Simulation summary

Compound  Symmetry  System  Method  Average isomer shift relative to InSb [mm/s]
trigonal TlSbO₃  P3̄1c  121Sb Mössbauer spectrum  r²SCAN+rVV10  7.75
orthorhombic Cu₁₁Sb₃  Amm2  121Sb Mössbauer spectrum  DFT-r2SCAN  0.75
trigonal Zr₃HfSb₄  P3m1  121Sb Mössbauer spectrum  DFT-r2SCAN  1.70
orthorhombic RbGeSbO₅  Pna2₁  121Sb Mössbauer spectrum  DFT-r2SCAN  8.69
Er3Pd8Sb4  Fm-3m  121Sb Mössbauer spectrum  DFT-r2SCAN  2.49
Ba2IrPd3Sb4  P-4m2  121Sb Mössbauer spectrum  DFT-r2SCAN  0.33
tetragonal AgPd₄Ba₂Sb₃  P4̄m2  121Sb Mössbauer spectrum  DFT-r2SCAN  0.96
weberite Ca₂Sb₂O₇  -  121Sb Mössbauer spectrum  DFT-r2SCAN  8.47